DFT results

Within DD-PBE0 on HSE06 geometries, the complex formed by substitutional Si on the Al site and the Al vacancy in wurtzite aluminum nitride (charge -1, spin 1/2, about C1 symmetry, nucleus: Al with 4 N at 1.89 to 1.90 Å, 4.62 Å from the atom with the most spin) (remark: the isotropic part lacks core polarization) is found to have an isotropic component of the aluminum-27 hyperfine interaction of 5.50 MHz and an axial part b of the aluminum-27 hyperfine interaction (A∥ = A<sub>iso</sub> + 2b) of 1.08 MHz.